MoNi2Zn [P4/mmm]
functional: PET-OMat-S (machine-learned potential)
remark: without LO-TO splitting
maximum zone-center phonon frequency (no LO-TO splitting): 252 1/cm